| compound | space group | theory | result |
|---|---|---|---|
| Hg1 Li2 S3 Sn1 Te1 | #8 | PBEsol | mean Li–neighbor distance (4 nearest neighbors) 2.483 angstrom |
| Li2 Na3 O5 Sb1 | #8 | HSE06 | mean Li–neighbor distance (4 nearest neighbors) 2.108 angstrom; mean Na–neighbor distance (4 nearest neighbors) 2.253 angstrom |
| LiCu2AgO4 | Pmm2 | r2SCAN | mean Li–neighbor distance (4 nearest neighbors) 1.974 angstrom |
| Ag1 I3 Li2 | #36 | PBEsol | mean Li–neighbor distance (4 nearest neighbors) 2.739 angstrom |